DFT results

At the HSE06 ΔSCF on r2SCAN+rVV10 geometries level, a surface O atom (bonded to H and Si, and to In of the adsorbate; donating an H bond to O; 0.1 Å below the adsorbate-free surface's top heavy atom) beside the adsorbed product of the step O-H* + InMe3 → O-InMe2* + CH4 on (101) surface of α-cristobalite SiO₂ with a single-silanol density of 4.9 nm⁻² (0.61 nm⁻² coverage) (remark: its lab check passed, but had no case like this; the product may have lower forms) shows a core-level O 1s binding energy (from the vacuum level of the adsorbate-free surface, calibrated to one measured line) of 539.08 eV and a core-level O 1s binding-energy shift (relative to the substrate's own line) of 1.12 eV.
According to rev-vdW-DF2, CpH adsorbed on Si-terminated IrSi(011) (axes b < a < c) (remark: this method missed its lab check) has an adsorption energy (negative if bound) of -1.88 eV and a formation energy (against CH4(g) and H2(g)) of 4.12 eV.
According to scalar-relativistic LDA, the calcium–manganese neutral-atom pair in isolation (spin treatment: unrestricted, state: lowest found) (remark: unlike r2SCAN's) has a net number of unpaired spins (2.4 Å apart) of 3.
According to HSE06, the (Zn_Ga + Si_Ga) complex in InGaZnO₄ (P2/m) (cation-ordered structure, lowest-energy configuration for each charge state) (remark: the supercell may bias an open shell's anisotropy; not checked against measurements) has a change in formation energy at a hydrostatic volume change of -1.5% (charge +1, Fermi level at the valence band top) of 54 meV, a change in formation energy at a hydrostatic volume change of +1.5% (charge +1, Fermi level at the valence band top) of -62 meV, a change in formation energy at -2% biaxial strain in the (001) plane (charge +1, Fermi level at the valence band top) of -237 meV, a change in formation energy at +2% biaxial strain in the (001) plane (charge +1, Fermi level at the valence band top) of 202 meV, a change in formation energy at -1% strain under uniaxial stress along [100] (charge +1, Fermi level at the valence band top) of -44 meV and a change in formation energy at +1% strain under uniaxial stress along [100] (charge +1, Fermi level at the valence band top) of 42 meV.
At the HSE06 level, Sn on Hf's site next to a vacancy of O in monoclinic HfO2 (P21/c) (in its lowest form at each charge) (remark: it may have changed its form; not checked against measurements) shows a change in formation energy at -2% biaxial strain in the (001) plane (charge 0) of -181 meV.
According to ωB97M-V//ωB97X-D3(BJ), the gas-phase dissociative ionization e⁻ + PF2Cl → PFCl⁺ + F + 2 e⁻ (remark: not checked against measurements) has a thermochemical threshold energy at 0 K of 13.94 eV.
According to ωB97M-V/SMD//B3LYP-D4, Si–O bond scission in aqueous Si(OSiH₃)₂Cl-OSiH₃, a molecular model of SiO₂, by H2O with the aid of H₃PO₄ (plus 3 explicit H2O, etchant conc. 1 M, proceeding associatively) (remark: this method missed its lab check; in ωB97M-V/SMD it lies below a neighboring minimum, so is no barrier from that side) has a Gibbs energy of the third transition state relative to the separated reactants (2 H transfers, 25 °C) of 61.9 kJ/mol and a Gibbs energy of the fourth transition state relative to the separated reactants (Si-O breaks, 25 °C) of 56.7 kJ/mol.
At the one-shot HSE06 on r2SCAN+rVV10 orbitals and geometries level, a (110) slab in vacuum with 5 cation layers cleaved from bulk rock-salt MgO (space group Fm-3m) (without adsorbed species) (remark: not checked against measurements; the k-mesh can miss a band edge) shows an electron affinity (from the bulk band edge, mean of both faces) of 0.32 eV.
According to scalar-relativistic r2SCAN, the molybdenum–tungsten neutral-atom pair in isolation (lowest electronic state identified) has an energy of the next electron configuration found above the lowest (1.5 Å apart) of 0.81 eV.
At the ωB97M-V//ωB97X-D3(BJ) level, gaseous MoH2Cl⁻ (anion of: chlorodihydridomolybdenum) shows a ground-state spin multiplicity of 5.
At the HSE06-D3(BJ)//r2SCAN+rVV10 level, the reaction Si2H6(g) → SiH3* + SiH3* (dissociative adsorption) at the two atoms of one dimer (bare Si and bare Si) on otherwise H-covered Si0.75Ge0.25(001)-2×1, strained to the lattice of Si (−1.0%) (2.36 nm² cell) (remark: r2SCAN+rVV10 missed its lab check on barriers; one random arrangement of the alloy) shows an activation barrier (from the adsorbed state) of 0.61 eV, a transition-state energy (relative to the separated reactants) of -0.03 eV, a reverse barrier of 2.82 eV and an overall barrier (largest rise from any state to a later one) of 0.61 eV.
According to HSE06, Ti atom adsorbed on the surface of a freestanding 1T-ZrSe₂ monolayer (remark: such sites, shapes and spins missed their lab check) has a height of the Ti atom above the sheet's outer atomic plane (charge +1) of 0.87 Å, a Bader charge of the Ti atom (charge +1) of 1.28 e, a net spin moment (charge 0) of 2 μB, a distance from the Ti atom to its nearest neighbour, Se (charge 0) of 2.45 Å, a height of the Ti atom above the sheet's outer atomic plane (charge 0) of 0.83 Å and a Bader charge of the Ti atom (charge 0) of 1.24 e.
At the ωB97M-V//r2SCAN+rVV10 with a CCSD(T) cluster correction level, the reaction Cl* + H* → HCl(g) (recombinative desorption; both atoms leave one Si atom) with both atoms from the first of two neighbouring top atoms that aren't dimerised (SiH-Cl and GeH-H) on otherwise H-saturated Si(001)(2×1) (in-plane supercell area 2.36 nm²) (remark: not checked against measurements) shows a reaction energy (to the separated products) of 2.50 eV, a reaction energy (to the adsorbed products, before desorption) of 2.34 eV and a desorption energy of the gaseous product of 0.16 eV.
According to rev-vdW-DF2 on r2SCAN+rVV10 geometries, one Xe atom in amorphous SiOCN with 11 at.% H (Si₄₀O₄₀N₁₈C₁₀H₁₄ model) (in the ring of 8 Si, 1 C, 2 N and 5 O atoms forming one cell's bottleneck, centered 2.14 Å from the closest atom of the undeformed glass, with a closest contact of 2.49 Å between Xe and H) (remark: not checked against measurements; the glass is a bond-switching model) has a barrier to permeation (highest point of the easiest path through the glass, relative to the free gas) of 1.55 eV and a barrier to diffusion (highest point of the easiest path through the glass, relative to the lowest site) of 1.69 eV.
At the HISS level, O vacancy in amorphous In–Ga–Zn–O with a cation ratio In:Ga:Zn of 1:3:6 (N = 154 atoms, sample 8, E_F − E_CBM = 0, with respect to ½O₂) (remark: a learned potential made the glass; not checked against measurements) shows a lowest formation energy plus long-range migration barrier (charge +2) of 4.75 eV.
According to RPBE-D3(0) on r2SCAN+rVV10 geometries, one H2 molecule on free-standing graphene with a single C vacancy (remark: r2SCAN+rVV10 missed its lab check on the few such cases measured; one such state, which may not be the lowest) has an energy relative to the free gas (dissociated and chemisorbed) of -2.92 eV.